Calculated properties

| compound | symmetry | functional | remark | formation energy [eV/atom] | experiment |
|---|---|---|---|---|---|
| Cd₃TeSe₂ | Cmc2₁ | DFT (r2SCAN) | - | -0.7 | - |
| HfSnTe₄ | P2/m | LAK | doubtful: it includes the strain energy of another functional's geometry | -0.4 | - |
| Bi₂P₂Te₂S | P2/m | SevenNet-l3i5 (machine-learned potential) | doubtful: it relaxed to a cell whose proportions differ from the given one's by over 8% | 0.1 | - |
| γ-gallium(II) selenide | - | PBE+D3 | doubtful: it includes the strain energy of another functional's geometry | -0.6 | GaSe (phase not stated): formation enthalpy -161.2 kJ/mol, or -0.8354 eV/atom |